First-principles data

r2SCAN+rVV10 gives a CuInP2S6-type monolayer of AgAlP2Se6 (in a form with no polar shift, on the polar form's lattice) (remark: not checked against measurements; it has no polar well) an E − E<sub>polar</sub> of 0.0 meV per 10-atom cell.